Computed values

Calculations on high-temperature BaO3Si (biaxial ε∥ = +1.2%, (001) plane) with PET-OMAD-S (machine-learned potential) yield a strain-induced change in total energy of 1.785 meV atom⁻¹ and an average in-plane normal stress (+ tensile, − compressive) of 1.467 GPa.